formula & symmetry & case & method & high-frequency dielectric constant ε_∞ used in the AMSET calculation \\
\hline
Cs2TeSe3 & P21/c & - & perturbation theory (r²SCAN) & 4.1 \\
CdI2-type SiS₂ & P3̄m1 & temperature: 300, bands: hse06, carriers: holes, doping: 19 & perturbation theory (r²SCAN) & 6.2 \\
columbite Nb₂MgO₆ & - & - & perturbation theory (r²SCAN) & 4.6 \\
GaZnAgS₃ & Cm & - & perturbation theory (r²SCAN) & 6.0 \\
Ga₂TeSe₂ & I4₁md & temperature: 900, bands: hse06, carriers: electrons, doping: 19 & perturbation theory (r²SCAN) & 6.4 \\
HgCu₂SiSe₂S₂ & C2 & - & perturbation theory (r²SCAN) & 9.6 \\
ullmannite-type IrBiS & - & - & perturbation theory (r²SCAN) & 19.4 \\
SnCsSe₃ & P1̄ & - & perturbation theory (r²SCAN) & 5.8 \\
CdHg₂S₃ & Cc & - & perturbation theory (r²SCAN) & 8.6 \\
MgNa₂GeO₄ & Pc & - & perturbation theory (r²SCAN) & 2.6 \\
VCdCuO₄ & Cmcm & - & perturbation theory (r²SCAN+U) & 5.0 \\
InSe3 & P1 & - & perturbation theory (r²SCAN) & 8.1 \\